[r2SCAN meta-GGA] trigonal Tl2ReF6 (P-3m1): 11 component of the elastic stiffness tensor in Voigt notation = 51.7 GPa, 12 component of the elastic stiffness tensor in Voigt notation = 30.1 GPa, 13 component of the elastic stiffness tensor in Voigt notation = 25.7 GPa, 33 component of the elastic stiffness tensor in Voigt notation = 42.3 GPa, 44 component of the elastic stiffness tensor in Voigt notation = 12.8 GPa, 14 component of the elastic stiffness tensor in Voigt notation = -2.3 GPa
[r2SCAN meta-GGA] orthorhombic Ta2VPt3 (Pmma): 11 component of the elastic stiffness tensor in Voigt notation = 441 GPa, 12 component of the elastic stiffness tensor in Voigt notation = 118 GPa, 13 component of the elastic stiffness tensor in Voigt notation = 158 GPa, 22 component of the elastic stiffness tensor in Voigt notation = 474 GPa, 23 component of the elastic stiffness tensor in Voigt notation = 148 GPa, 33 component of the elastic stiffness tensor in Voigt notation = 449 GPa
[r2SCAN+rVV10] In3SbTe6 (P21/m): 11 component of the elastic stiffness tensor in Voigt notation = 46.2 GPa, 12 component of the elastic stiffness tensor in Voigt notation = 13.2 GPa, 13 component of the elastic stiffness tensor in Voigt notation = 11.1 GPa, 22 component of the elastic stiffness tensor in Voigt notation = 82.5 GPa, 23 component of the elastic stiffness tensor in Voigt notation = 18.3 GPa, 33 component of the elastic stiffness tensor in Voigt notation = 30.3 GPa
[r2SCAN meta-GGA] tetragonal Sc2NbZn (P4/mmm): 11 component of the elastic stiffness tensor in Voigt notation = 145 GPa, 12 component of the elastic stiffness tensor in Voigt notation = 48.7 GPa, 13 component of the elastic stiffness tensor in Voigt notation = 76.3 GPa, 33 component of the elastic stiffness tensor in Voigt notation = 126 GPa, 44 component of the elastic stiffness tensor in Voigt notation = 70.4 GPa, 66 component of the elastic stiffness tensor in Voigt notation = 37.5 GPa
[r2SCAN meta-GGA] K2NiF4-type calcium orthogermanate (I4/mmm): 11 component of the elastic stiffness tensor in Voigt notation = 273 GPa, 12 component of the elastic stiffness tensor in Voigt notation = 68.8 GPa, 13 component of the elastic stiffness tensor in Voigt notation = 105 GPa, 33 component of the elastic stiffness tensor in Voigt notation = 307 GPa, 44 component of the elastic stiffness tensor in Voigt notation = 95.2 GPa, 66 component of the elastic stiffness tensor in Voigt notation = 100 GPa
[r2SCAN meta-GGA] orthorhombic La2RhIr (Amm2): 11 component of the elastic stiffness tensor in Voigt notation = 119 GPa, 12 component of the elastic stiffness tensor in Voigt notation = 76.9 GPa, 13 component of the elastic stiffness tensor in Voigt notation = 82.9 GPa, 22 component of the elastic stiffness tensor in Voigt notation = 127 GPa, 23 component of the elastic stiffness tensor in Voigt notation = 64.4 GPa, 33 component of the elastic stiffness tensor in Voigt notation = 99.5 GPa
[r2SCAN meta-GGA] Y4B3C4 (P-1): 11 component of the elastic stiffness tensor in Voigt notation = 176 GPa, 12 component of the elastic stiffness tensor in Voigt notation = 60.8 GPa, 13 component of the elastic stiffness tensor in Voigt notation = 30.3 GPa, 22 component of the elastic stiffness tensor in Voigt notation = 253 GPa, 23 component of the elastic stiffness tensor in Voigt notation = 49.7 GPa, 33 component of the elastic stiffness tensor in Voigt notation = 238 GPa
[r2SCAN+U] monoclinic Ag2Mn2Fe(PO4)3 (C2): 11 component of the elastic stiffness tensor in Voigt notation = 188 GPa, 12 component of the elastic stiffness tensor in Voigt notation = 81.1 GPa, 13 component of the elastic stiffness tensor in Voigt notation = 103 GPa, 22 component of the elastic stiffness tensor in Voigt notation = 174 GPa, 23 component of the elastic stiffness tensor in Voigt notation = 90.5 GPa, 33 component of the elastic stiffness tensor in Voigt notation = 211 GPa